crystal	symmetry	case	functional	remark	result
m-HfO$_{2}$	-	Rh at the Hf position (RhHf), charge +2, spin 3/2, about C1 symmetry, nucleus: O with 1 Rh at 2.13 Å and 3 Hf at 2.20 to 2.45 Å, 2.13 Å from the atom with the most spin	PBEsol on HSE06 geometries	a lower, rearranged state exists	isotropic ¹⁷O hyperfine coupling a -3.25 MHz; axial ¹⁷O hyperfine coupling b (A∥ = a + 2b) -2.48 MHz; quadrupole coupling eQVzz/h of ¹⁷O -4.46 MHz; net spin on the atom (in its Voronoi cell) 0.059 electrons
sapphire (Al$_{2}$O$_{3}$)	-	Hg at the Al position (HgAl), charge +2, spin 1/2, about C1 symmetry, nucleus: O with 3 Al at 1.87 to 2.04 Å and 1 Hg at 2.18 Å, with the most spin	r2SCAN on HSE06 geometries	in a test radical the isotropic part was over 25% off the all-electron value	isotropic ¹⁷O hyperfine coupling a -54.2 MHz; axial ¹⁷O hyperfine coupling b (A∥ = a + 2b) -49.9 MHz
monoclinic ZrO2	P21/c	Ta on Zr's site next to interstitial O, charge 0, spin 1/2, about C1 symmetry, nucleus: O with 3 Zr at 2.04 to 2.18 Å, 2.56 Å from the atom with the most spin	r2SCAN on HSE06 geometries	this charge is never the stable one; in a test radical the isotropic part was over 25% off the all-electron value	isotropic ¹⁷O hyperfine coupling a -9.01 MHz; axial ¹⁷O hyperfine coupling b (A∥ = a + 2b) -5.88 MHz